Computed values

| compound | case | theory | remark | surface excess energy per unit area, averaged over the top and bottom surfaces and referenced to the crystal and free HF and H2O at 0 K [J/m^2] | energy with respect to the bulk monoclinic (P21/c) phase and isolated HF and H2O molecules at 0 K [meV per cation] |
|---|---|---|---|---|---|
| freestanding (101)-oriented Hf0.5Zr0.5O2 thin film 8 cation layers thick, cut from the ferroelectric orthorhombic Pca2_1 phase | spontaneous polarization along c, Hf and Zr on alternating atomic planes, 2:1 F-for-O exchange, 3 O replaced per 37 Å² of each surface | r2SCAN on r2SCAN+rVV10 geometries | not checked against measurements; includes the effect of the field from its faces' net charge; it may have no barrier to the lower form; only metastable | -1.018 | -237.6 |